{"formula": "tetragonal HfRu5Al4", "sg": "P4/mmm", "xc": "r²SCAN", "interband contribution to ε2 at 0.5 eV": 61, "interband contribution to ε2 at 0.75 eV": 20, "interband contribution to ε2 at 1 eV": 8.2, "interband contribution to ε2 at 1.25 eV": 5.4, "interband contribution to ε2 at 1.5 eV": 6.4, "interband contribution to ε2 at 2 eV": 7.3}
{"formula": "ScHf2Al9", "sg": "P4/mmm", "xc": "r²SCAN", "interband contribution to ε2 at 3 eV": 20, "interband contribution to ε2 at 5 eV": 12}
{"formula": "cubic Zr3Ag", "sg": "Pm-3n", "xc": "r²SCAN", "interband contribution to ε2 at 3 eV": 8.8, "interband contribution to ε2 at 5 eV": 7.8}
{"formula": "Y3Mg3RhPt2", "sg": "P-62m", "xc": "r²SCAN", "interband contribution to ε2 at 3 eV": 12, "interband contribution to ε2 at 5 eV": 5.2}
{"formula": "tetragonal Ti3TaRu4", "sg": "I4/mmm", "xc": "r²SCAN", "interband contribution to ε2 at 3 eV": 30, "interband contribution to ε2 at 5 eV": 17}
{"formula": "tetragonal Ti4ZnSi7", "sg": "I-4m2", "xc": "r²SCAN", "interband contribution to ε2 at 3 eV": 21, "interband contribution to ε2 at 5 eV": 16}
{"formula": "TcBe8Al3", "sg": "P3m1", "xc": "r²SCAN", "interband contribution to ε2 at 0.5 eV": 61, "interband contribution to ε2 at 0.75 eV": 45, "interband contribution to ε2 at 1 eV": 41, "interband contribution to ε2 at 1.25 eV": 38, "interband contribution to ε2 at 1.5 eV": 25, "interband contribution to ε2 at 2 eV": 23}
{"formula": "rhombohedral AgTa4Te8", "sg": "R-3m", "xc": "r²SCAN+rVV10", "interband contribution to ε2 at 0.5 eV": 19, "interband contribution to ε2 at 0.75 eV": 15, "interband contribution to ε2 at 1 eV": 18, "interband contribution to ε2 at 1.25 eV": 17, "interband contribution to ε2 at 1.5 eV": 13, "interband contribution to ε2 at 2 eV": 6.3}
{"formula": "tetragonal BaIrAuSb2", "sg": "P4/nmm", "xc": "r²SCAN+rVV10", "interband contribution to ε2 at 0.5 eV": 40, "interband contribution to ε2 at 0.75 eV": 23, "interband contribution to ε2 at 1 eV": 20, "interband contribution to ε2 at 1.25 eV": 13, "interband contribution to ε2 at 1.5 eV": 12, "interband contribution to ε2 at 2 eV": 11}
{"formula": "tetragonal YHf2Pd9", "sg": "P4/mmm", "xc": "r²SCAN", "interband contribution to ε2 at 0.5 eV": 5.6, "interband contribution to ε2 at 0.75 eV": 5.8, "interband contribution to ε2 at 1 eV": 2.3, "interband contribution to ε2 at 1.25 eV": 4.6, "interband contribution to ε2 at 1.5 eV": 9.1, "interband contribution to ε2 at 2 eV": 30}
{"formula": "orthorhombic YCuGa2", "sg": "Cmcm", "xc": "r²SCAN", "interband contribution to ε2 at 0.5 eV": 19, "interband contribution to ε2 at 0.75 eV": 20, "interband contribution to ε2 at 1 eV": 36, "interband contribution to ε2 at 1.25 eV": 28, "interband contribution to ε2 at 1.5 eV": 24, "interband contribution to ε2 at 2 eV": 25}
{"formula": "Hf3Zn4Al2", "sg": "C2/m", "xc": "r²SCAN", "interband contribution to ε2 at 3 eV": 14, "interband contribution to ε2 at 5 eV": 12}